TiAsTe in Immm
functional: phonons alone in r2SCAN, at 300 K
r2SCAN electron mean free path at 300 K: 21.9 nm